{"formula": "titanium nitride fluoride", "sg": "P3m1, No. 156", "xc": "rev-vdW-DF2", "formation energy [eV/atom]": -2.17}
{"formula": "cupric oxide", "sg": "P3_121, No. 152", "xc": "r2SCAN+U", "magnetic moment [μB/atom]": 0.00}
{"formula": "BaMn2BiAs", "sg": "I4mm", "xc": "r2SCAN meta-GGA", "shear modulus [GPa]": 23, "Young's modulus [GPa]": 59}
{"formula": "TaSn2Tl2O5", "sg": "P2_1/c, No. 14", "xc": "r2SCAN meta-GGA", "density [g/cm³]": 7.75, "energy above competing phases [meV/atom]": 46, "cohesive energy [eV/atom]": 5.04, "states at Fermi level [per eV per atom]": 0.04}